DFT results

compound, symmetry, system, functional, remark, formation energy [eV]
Ca3TaO6, R-3, "neutral vacant oxygen site (site 2 of 2), 40-atom cell, from the pure elements", BEEF-vdW, doubtful: it includes the strain energy of another functional's geometry, -0.49
Cs2AuSb, Cmcm, "neutral vacant antimony site, 32-atom cell, from the pure elements", MACE-MPA-0 (machine-learned potential), -, 2.11